Calculated properties

At the r2SCAN+D3(BJ) level, Ge3S4Se2 (C2/m) shows a density of 4.449 g/cm³, a mean distance to the nearest neighbour of 2.421 Å, a lattice constant a of 13.50 Å, a lattice constant b of 3.476 Å, a lattice constant c of 8.449 Å and a β of the conventional cell of 108.4 °.

At the PET-MAD-S 1.6 (machine-learned potential) level, Au2Ag8InSb (C2/m) (2.5 GPa) shows a volume of 18.1 Å³ per atom.

At the WC level, SrPbSSe (P4/mmm) shows a volume of 27.6 Å³ per atom.

According to r2SCAN, WRu3Ge4 (R3) has a lowest optical phonon at the zone centre (negative if imaginary) of 99.24 cm⁻¹.

According to HSE06, VMoN (P31m) has a calculated band gap of 0.00 eV.

At the PBEsol level, Pt7Ni2 (P-31m) (7.5 GPa) shows a volume of 13.8 Å³ per atom.

According to rigid-ion Morse (force field), Ba3GeO5 (P-43m) has a shear modulus (Hill average) of 25.37 GPa, a Young's modulus (Hill average) of 66.27 GPa, an elastic constant C11 of 78.53 GPa, an elastic constant C12 of 46.23 GPa, an elastic constant C44 of 34.33 GPa and a Poisson's ratio (Hill average) of 0.306.

At the HSE12 level, MgCu (P4/mmm) shows a calculated band gap of 0.00 eV.

At the HSE06 level, SrMgAg2Al2 (C2/m) shows a volume of 22.8 Å³ per atom.

At the HISS+SOC level, InAl3AsBi3 (Amm2) (cell parameters taken from InAl3AsSb3) (remark: doubtful: the gap is so narrow that the bands may be crossed or inverted) shows a calculated smallest direct gap of 0.096 eV.

According to HSE06, MnSi2 (manganese disilicide) (P6_422) (remark: doubtful: the run may have ended in a false, metastable or unconverged electronic or spin state) has a density of states within about 0.2 eV of the Fermi level of 0.127 states/eV per atom, a spin polarisation near the Fermi level of 97.69 % and a largest spin moment on one atom of 1.375 μB.

At the HSE12 level, LiAgZnIn (F-43m) shows a volume of 17.3 Å³ per atom.

At the r2SCAN+D4 level, BiSbSe3 (Pmn2_1) shows a formation energy of -0.35 eV per atom.

According to optB88-vdW, BaSrSc2S6 (Cm) has a calculated smallest direct gap of 2.162 eV.

According to LDA, B3AlN2As2 (Cm) has a calculated band gap of 0.00 eV.

At the HSE06 level, KZn4Sb3 (P4/mmm) shows a density of states within about 0.2 eV of the Fermi level of 0.078 states/eV per atom, a shear modulus (Hill average) of 8.44 GPa, a Young's modulus (Hill average) of 22.94 GPa, an elastic constant C11 of 61.28 GPa, an elastic constant C12 of 16.12 GPa and an elastic constant C13 of 13.64 GPa.